Os$_{2}$LaSi$_{2}$ (#139), structure optimized with r2SCAN
functional: HSE06 + Boltzmann transport with a constant mean free path
remark: the same calculation in r2SCAN missed its lab check; so anisotropic that a polycrystal's value can lie far from the mean
ordinary Hall coefficient for B ∥ a and ω$_{cτ}$ ≪ 1 at 295 K (R$_{H}$ < 0 for electrons): 3.23 ×10⁻¹⁰ m³/C
low-field ordinary Hall coeff. (295 K, B ∥ c, n-type negative): 0.819 ×10⁻¹⁰ m³/C
ordinary Hall coefficient R$_{0}$ in the weak-field limit at 295 K, averaged over directions (negative for electron-like carriers): 2.43 ×10⁻¹⁰ m³/C

reaction Ir(C2H4)2(acac)* + H* → Ir(C2H4)2* + Hacac* on Ir(111), Hacac: acetylacetone (enol), acac: acetylacetonate
functional: rev-vdW-DF2
remark: this method puts whole depositions too far uphill
reaction energy with each species adsorbed separately: -0.41 eV

Ru(0001), with a quarter layer of O in hcp hollows (2×2), I atom (bonded to Ti, and to Ru of the surface) of intact adsorbed TiI4, coverage 0.99 per nm²
functional: RPBE ΔSCF on r2SCAN+rVV10 geometries
remark: not checked against measurements; partly dissociated, with a bond stretched by over 18%; at best metastable, as a reacted form is lower; a bond of the surface opens
core-level I 3d5/2 binding-energy shift (relative to I bonded to Ti in gaseous titanium tetraiodide, after adding the adsorbate-free surface's work function): -1.64 eV

chlorine at the coincidence-lattice interface between Mo(110) and the Si-terminated (111) face of cubic 3C-SiC, solute at the most stable interstitial site, one per 0.84 nm², 6:5 coincidence cell, 19.5° rotation, SiC strained by 2.3% and 0.2%
functional: DFT (r2SCAN)
remark: not checked against measurements; an idealized interface, with no sites tried inside the SiC
energy change on moving the solute from a substitutional site in bulk Mo to the segregation site: -1.75 eV

amorphous SiO2 with 4.1 OH per nm², Hf(NO3)4 adsorbed on a full inhibitor layer of (dimethylamino)trimethylsilane (bound by SiMe3(NMe2) + H* → SiC3H9* + C2H7N; 2.8 per nm²), 1.45 nm² cell, gas at 10 Pa
functional: transition-state theory on ωB97M-V//r2SCAN+rVV10
remark: not checked against measurements; one patch of a glass that a learned potential made; the slab has a lower form; with estimated vibrations
log₁₀ of the equilibrium fractional surface coverage of the undissociated molecule at 250 °C, reactions excluded: -7.1

InAs (space group F-43m) doped with 5.6×10²⁰ cm⁻³ Zn occupying 3.12% of the In sublattice, neutral dopants in a periodic supercell, lattice constants fixed at the undoped r2SCAN+rVV10 values, without SOC
functional: LAK on r2SCAN geometries
remark: not checked against measurements
Fermi energy below the valence band edge for jellium doping of the pure host to the same hole density: 0.175 eV

Ga$_{2}$O$_{3}$ in the amorphous phase, Ga atom (neighbours O at 1.86, 1.87, 1.95 and 2.17 Å; H at 1.57 Å; nearest metal Ga at 2.85 Å; 1.58 Å from the defect) at interstitial H (charge -1; as H on metal; nearest metals Ga at 1.6 Å, Ga at 2.8 Å, Ga at 2.9 Å, Ga at 3.0 Å and Ga at 3.2 Å)
functional: HSE06 on r2SCAN geometries
remark: such values missed their lab check; a learned potential made the glass; usually not the lowest form at this charge
C_Q(⁷¹Ga): -21.2 MHz
η (EFG): 0.83

Si(001)–SiO$_{2}$ interface model 3, O atom (bonded to 1 Si at 1.53 Å; 0.0 Å from the defect's centre; 5.5 Å into the amorphous SiO2 from the interface) at an O dangling bond (backed by one Si) (charge -1; 5.5 Å into the amorphous SiO2 from the interface) in a stack
functional: HSE06 ΔSCF
remark: atoms' shifts narrowly missed their lab check; one small model of the interface
defect-induced shift in the O 1s binding energy of the same atom: -5.24 eV

InGaZnO$_{4}$ in the amorphous phase, O atom (neighbours Ga at 1.85 Å (which has 3 O), Ga at 1.89 Å (4 O), In at 2.16 Å (5 O); 3.09 Å from the defect) at an O vacancy (charge +1; the missing O was bonded to 1 In, 1 Ga and 2 Zn; nearest metals Ga at 1.9 Å, Zn at 2.2 Å, Zn at 2.3 Å, In at 2.4 Å and Zn at 3.3 Å)
functional: DFT (r2SCAN)
remark: a learned potential made the glass; it may ionize in a larger cell; this form is never the stable one in HSE06
s-channel spin population in the atom's projector augmented-wave sphere: 0.007 electrons
α minus β p-electron population in the atom's PAW sphere: 0.042 electrons

amorphous ternary oxide containing indium and gallium in a mole ratio of 1 to 5, In atom (neighbours O at 2.08, 2.09, 2.10, 2.22 and 2.38 Å; nearest metal Ga at 2.92 Å; 2.24 Å from the defect) at an O vacancy (charge +1; the missing O was bonded to 2 In and 2 Ga; nearest metals Ga at 2.1 Å, In at 2.2 Å, In at 2.2 Å, Ga at 2.6 Å and Ga at 3.1 Å)
functional: HSE06 on r2SCAN geometries
remark: a learned potential made the glass; this form is never the stable one in HSE06
s-channel spin population in the atom's projector augmented-wave sphere: 0.048 electrons
α minus β p-electron population in the atom's PAW sphere: 0.036 electrons
l = 2 spin population in the atom's PAW augmentation sphere: 0.012 electrons

wurtzite-type AlN with gadolinium substituted on 8.33% of the cation sites, (0001) thin film, in-plane biaxial strain +2%, one Al$_{44}$Gd$_{4}$N$_{48}$ quasirandom supercell, homogeneous ferroelectric switching along the path through the planar h-BN-like configuration
functional: r2SCAN+rVV10
c-axis spontaneous polarization, half the polarization change on switching: 117.6 μC cm⁻²
mean distance moved by the anions relative to the cations: 1.088 Å
effective charge per anion over the polarisation reversal path: -3.03 e

amorphous SiBCN with 8% H (modelled as Si28B24N54C8H10), one Kr atom, at one cell's lowest site, centred 3.1 Å from the nearest atom of the undisturbed glass, closest contact Kr to H 3.17 Å
functional: PBE0-D3(BJ) on r2SCAN+rVV10 geometries
remark: not checked against measurements; the glass is a bond-switching model; bonds of the glass change; counted from a lower form of the glass
incorporation energy E$_{inc}$ (free-gas reference, negative means bound): -0.29 eV